Computed values

According to r2SCAN, vacancy-mediated migration of Fe in rhodium aluminide (RhAl) (Pm-3m) (on Rh's site, paired with a vacancy of Rh) has a Bader charge of Fe (at the transition state) of 0.09 e, a magnetic moment of Fe (at the transition state) of 2.96 μB, a relaxation volume (at the transition state) of 0.8 Å³, a shortest Fe-Al distance (at the transition state) of 2.46 Å and a shortest Fe-Rh distance (at the transition state) of 2.57 Å. According to r2SCAN, vacancy-mediated migration of Fe in hafnium carbide (HfC) (Fm-3m) (on C's site, paired with a vacancy of C) has a Bader charge of Fe (at the transition state) of -0.64 e, a magnetic moment of Fe (at the transition state) of 2.03 μB, a relaxation volume (at the transition state) of 17.3 Å³, a shortest Fe-C distance (at the transition state) of 1.87 Å and a shortest Fe-Hf distance (at the transition state) of 2.43 Å.